Relaxed structures from a DFT study of a Si dangling bond (backed by two Si and one O) near the interface of HfO2/SiO2 on Si(001) (model 2)

They can include metastable forms and reference structures, such as a clean host or a free molecule. Learned potentials proposed many of the starting structures, and made any amorphous part.

A reaction's end (H6Hf33NO130Si122, net moment 1 μB), relaxed in HSE06:
292
Lattice="10.8885 0 0 0 10.8885 0 -0.2638 -0.329 39.0348" pbc="T T T"
O 7.904 8.007 0.214
O 2.672 8.107 0.27
O 2.613 2.603 0.375
Si 7.309 1.649 0.64
Si 1.599 6.92 0.602
Si 8.973 9.195 0.573
Si 1.526 1.446 0.745
Si 8.909 3.464 0.734
Si 6.791 6.904 0.689
Si 3.78 9.222 0.747
Si 3.701 3.732 0.807
Si 10.719 8.041 1.746
Si 5.411 2.539 1.861
Si 7.967 5.262 1.925
Si 10.71 2.553 1.954
Si 8.033 10.781 2.044
Si 2.565 5.338 2.066
Si 5.305 8.058 2.075
Si 2.61 10.753 2.056
Si 9.399 6.664 3.208
Si 4.029 1.234 3.32
Si 6.627 3.943 3.329
Si 1.138 3.971 3.329
Si 1.15 9.365 3.27
Si 9.453 1.178 3.388
Si 3.958 6.661 3.402
Si 6.629 9.462 3.393
Si 2.584 2.608 4.623
Si 8.039 8.031 4.622
Si 8.028 2.578 4.66
Si 5.29 5.281 4.728
Si 10.694 5.334 4.675
Si 2.535 8.035 4.662
Si 10.767 10.705 4.727
Si 5.279 10.777 4.762
Si 1.245 1.23 6.012
Si 9.353 3.956 6.035
Si 1.19 6.672 6.027
Si 6.669 6.68 6.014
Si 3.887 9.392 6.05
Si 9.364 9.37 6.05
Si 6.667 1.25 6.06
Si 3.896 3.949 6.057
Si 5.28 2.598 7.393
Si 10.742 2.583 7.364
Si 2.543 5.329 7.405
Si 7.996 5.317 7.388
Si 5.278 8.024 7.377
Si 10.726 8.014 7.393
Si 8.002 10.749 7.403
Si 2.556 10.766 7.405
Si 3.933 1.227 8.743
Si 9.365 1.237 8.743
Si 1.189 3.95 8.745
Si 6.62 3.977 8.745
Si 9.353 6.67 8.744
Si 1.182 9.394 8.739
Si 3.91 6.693 8.772
Si 6.629 9.382 8.753
Si 2.58 2.599 10.079
Si 7.985 2.616 10.087
Si 5.27 5.321 10.122
Si 10.688 5.3 10.089
Si 7.995 8.02 10.112
Si 2.555 8.088 10.13
Si 10.682 10.712 10.086
Si 5.272 10.751 10.103
Si 1.191 1.198 11.346
Si 6.636 1.23 11.431
Si 1.139 6.695 11.406
Si 3.943 3.932 11.478
Si 9.306 3.992 11.478
Si 6.639 6.672 11.488
Si 9.319 9.382 11.503
Si 3.919 9.457 11.527
Si 10.699 2.517 12.652
Si 2.524 5.342 12.709
Si 2.509 -0.026 12.836
Si 5.321 2.551 12.846
Si 10.676 7.99 12.843
Si 5.319 8.069 12.84
Si 7.942 10.778 12.834
Si 7.947 5.323 12.924
Si 1.126 3.919 13.9
Si 9.388 1.233 14.107
Si 3.894 6.668 14.065
Si 1.177 9.402 14.106
Si 3.833 1.378 14.252
Si 6.634 3.878 14.301
Si 9.285 6.715 14.32
Si 6.584 9.483 14.288
Si 10.487 4.941 15.312
Si 4.884 5.028 15.366
Si 2.745 8.224 15.364
Si 10.585 10.609 15.424
Si 8.321 2.708 15.578
Si 8.235 8.466 15.647
Si 4.853 10.567 15.555
Si 3.53 3.158 15.853
O 9.393 3.894 15.931
O 3.809 9.35 15.892
O 9.452 9.513 15.922
H 2.2 3.293 16.486
O 0.549 5.341 16.552
N 0.5 0.5 16.707
H 5.293 5.551 16.7
O 2.088 7.524 16.68
O 5.219 0.275 17.04
O 8.074 1.896 16.983
O 4.588 2.796 17.095
H 0.106 1.288 17.195
O 7.61 8.233 17.161
H 1.183 0.02 17.27
Si 1.23 6.43 17.475
Si 4.959 1.553 18.017
O 0.021 7.217 18.199
Si 7.833 1.316 18.485
O 2.185 5.57 18.473
O 7.881 10.573 18.476
Si 7.663 8.983 18.599
O 6.315 1.749 18.878
O 3.983 7.318 19.021
O 3.713 1.413 19.09
O 4.117 9.857 19.34
O 8.913 1.922 19.517
O 8.884 8.362 19.488
O 6.35 8.542 19.466
Si 10.402 7.772 19.609
Si 3.136 6.091 19.659
Si 4.777 8.472 19.818
Si 3.697 0.253 20.196
O 4.235 5.074 20.228
O 0.62 8.692 20.271
O 10.626 3.721 20.586
O 10.068 6.489 20.593
Si 9.8 2.329 20.834
O 6.84 5.724 20.766
O 2.301 -0.165 20.946
O 2.091 6.481 20.869
O -0.036 1.08 21.067
Si 5.471 5.036 21.273
O 4.685 0.581 21.41
O 4.27 8.293 21.365
O 5.629 3.49 21.675
Hf 8.329 6.643 21.668
Hf 2.036 8.417 21.688
Hf 0.338 5.175 21.849
O 7.079 10.416 21.808
Si 1.133 0.466 21.973
O 8.864 2.396 22.163
O 9.157 8.606 22.322
Si 5.72 0.125 22.523
O 6.866 7.859 22.607
Si 7.721 9.257 22.745
O 0.795 9.921 22.705
O 9.249 5.369 22.786
O 5.124 5.675 22.785
O 1.767 1.489 23.001
O 0.65 7.266 22.966
O 0.067 3.65 23.092
O 2.111 4.95 23.147
O 6.056 1.397 23.489
O 2.974 8.091 23.49
Hf 5.456 3.497 23.612
Hf 4.978 7.668 23.62
O 5.338 9.855 23.609
Hf 9.172 3.281 23.916
Hf 10.496 8.765 24.037
Hf 1.679 3.127 24.157
O 7.988 9.868 24.219
O 3.746 2.791 24.35
O 7.249 3.921 24.27
Hf 2.039 6.493 24.48
O 9.047 7.648 24.956
O -0.072 2.363 25.228
O 3.887 6.519 25.196
Hf 6.716 0.38 25.271
O 8.325 1.81 25.253
O 6.208 7.474 25.266
O 0.712 5.175 25.371
O 0.084 10.184 25.437
O 0.742 7.768 25.607
O 5.291 4.361 25.874
O 9.152 4.443 25.9
Hf 10.042 6.291 26.133
O 5.888 1.954 26.178
O 2.099 3.296 26.169
Hf 9.855 0.794 26.306
Hf 3.99 2.747 26.445
Hf 7.236 3.586 26.407
Hf 7.604 8.542 26.365
O 5.727 10.028 26.442
O 8.25 10.481 26.595
Hf 5.246 6.286 26.776
Hf 0.27 3.664 27.034
O 3.138 8.793 27.231
Hf 1.24 9.389 27.183
O 3.406 0.98 27.292
O 6.917 5.218 27.536
O 9.053 7.556 27.453
O 9.776 2.29 27.691
O 6.378 7.77 27.802
O 0.12 0.034 27.897
O -0.155 5.494 27.878
Hf 4.526 10.131 28.137
O 7.281 2.79 28.319
O 3.916 3.511 28.344
O 3.893 6.207 28.265
O 0.799 7.957 28.478
O 1.153 2.697 28.55
O 6.502 10.129 29.077
Hf 2.948 1.902 29.202
O 2.351 9.998 29.217
Hf 9.964 7.094 29.296
Hf 2.772 7.717 29.293
O 4.644 0.83 29.464
Hf 10.558 1.357 29.465
Hf 7.208 4.481 29.534
Hf 6.643 1.266 29.591
O 4.521 8.606 29.625
O 8.655 0.762 29.68
O 8.91 5.43 29.77
Hf 6.475 8.137 29.831
Hf 4.178 4.795 30.029
O 5.984 6.034 29.986
O 8.601 8.42 30.065
O 5.687 3.198 30.276
O 1.556 1.236 30.506
O 2.757 6.043 30.541
O 2.934 3.282 30.826
O 10.541 10.474 30.824
O 10.536 2.829 31.048
O -0.126 6.416 31.008
O 1.853 8.216 31.113
Hf 1.669 10.182 31.209
Hf 8.559 10.303 31.268
O 7.885 3.779 31.373
O 7.029 1.095 31.529
Hf 9.733 4.697 31.587
O 6.823 9.149 31.67
Hf 1.419 2.718 32.036
O 4.993 4.766 32.145
O 3.406 10.378 32.093
Hf 6.169 2.872 32.329
Hf 1.574 6.52 32.272
O 0.824 4.57 32.498
O 5.354 7.45 32.659
O 1.173 0.749 32.932
O 4.687 1.64 32.872
Si 6.204 8.747 33.129
Si 4.761 6.015 33.187
O 8.873 10.345 33.239
Si 4.222 0.163 33.295
O 9.023 5.361 33.289
O 3.191 6.204 33.388
O 0.585 7.59 33.606
O 5.368 9.988 33.74
O 6.566 3.321 34.199
O 7.416 8.432 34.165
O 1.613 2.626 34.408
Si 1.706 0.933 34.451
O 5.632 5.763 34.511
O 3.197 0.367 34.579
Si 8.555 9.536 34.606
Si 9.251 5.139 34.859
O 10.204 3.814 35.011
Si 0.036 7.643 35.104
Si 6.406 4.538 35.223
O 9.918 8.907 35.233
Si 0.81 3.569 35.545
O 10.031 6.365 35.529
O 0.785 0.404 35.654
O 7.89 4.963 35.699
O 1.628 4.908 35.787
O 7.898 10.394 35.832
O 1.326 7.55 36.117
O 5.488 4.263 36.523
Si 1.918 6.179 36.765
O 0.729 2.664 36.878
Si 0.231 1.126 37.006
O 3.534 6.186 36.953
O 9.52 1.076 37.09
Si 8.333 -0.009 37.305
Si 4.67 5.187 37.56
O 7.108 0.705 38.118
O 1.122 5.903 38.165
O 8.955 9.661 38.198
O 0.837 0.461 38.339
H 9.012 3.523 38.382
O 5.732 6.066 38.4
O 3.917 4.116 38.481
H 4.138 9.494 38.574
